First-principles data

1. low-density amorphous InGaZnO4 (5.24 g/cm³), O atom (bonded to 2 In and 1 Zn; to 3 In and 1 Zn without the defect; 2.11 Å from the defect) at an O vacancy holding one H (charge +1; as H on metal; the missing O was bonded to 2 In and 2 Zn; nearest metals Zn at 1.7 Å, In at 2.3 Å, Zn at 2.4 Å, In at 2.8 Å and Zn at 4.3 Å): LAK on r2SCAN geometries (remark: such values missed their lab check; a learned potential made the glass; includes a lasting rearrangement of the glass) nuclear quadrupole coupling constant C_Q of ¹⁷O 5.26 MHz